At the r2SCAN level, Y7ScSi8 (space group #12) (far pair) shows a shortest Sc···Sc pair distance d_min of 5.466 Å.